First-principles data

optB88-vdW run on rock-salt InN(001) slab, film thickness 14.0 Å finished: computed band gap = 0.00 eV [experimental value: InN (phase not stated): band gap = 0.7 eV (298 K, low doping, approximate)]
r2SCAN run on chalcopyrite CuInSe2(110) slab in I-42d, #122, film thickness 8.2 Å finished: mean distance to the nearest neighbour = 2.417 Å, distance between the film's outermost nuclei = 6.686 Å, shortest distance between two atoms = 2.321 Å
HSE06@PBE run on W2SSe3 in P-6m2 finished: computed widest gap near the Fermi level = 1.019 eV, computed gap between filled and empty levels = 1.019 eV
PBE+D3(BJ) run on wurtzite CdTe in P63mc, (11-20) surface, 6.9 Å film (remark: doubtful: it includes the strain energy of another functional's geometry) finished: surface energy = 0.36 J/m²
r²SCAN+D3(BJ) run on monoclinic ordered Sn0.75Ge0.25Se2 in P2/m, #10 (remark: doubtful) finished: hole mass (harmonic mean over directions) = 0.458 m_e
vdW-DF-C09 run on GeSb2Se4, 2D sheet (remark: doubtful) finished: ionization potential = 4.93 eV
HSE06@PBE run on alpha-quartz O2Si(0001) slab in P3_221, #154, film thickness 10.9 Å finished: ionization potential = 9.75 eV [experimental value: O2Si (amorphous): ionisation energy = 9.4 eV]
LDA run on rhombohedral Cd2S3Se2Zn3(11-20) slab in R3m, #160, film thickness 7.9 Å finished: surface energy = 0.43 J/m²
PBE run on fluorite-type Cl2Sr in Fm-3m, #225, S replacing Cl, 1 in every 16 substituted finished: net spin moment of the cell = 0.998 μB, largest spin moment on one atom = 0.440 μB
HSE06 run on beta-quartz GeO2 finished: computed band gap = 5.19 eV [experimental value: GeO2 (rutile, P42/mnm): band gap = 4.6 eV]
MACE-MPA-0 (machine-learned potential) run on tetragonal O9Pb3Ti2Zr in P4mm, #99, neutral O monovacancy (site 6 of 6), 30-atom supercell, elemental reference states finished: defect formation energy = 5.29 eV
PBE+D4 run on orthorhombic ordered HgSe0.5Te0.5(110) slab in Pmc2_1, #26, film thickness 7.7 Å finished: electron affinity = 4.39 eV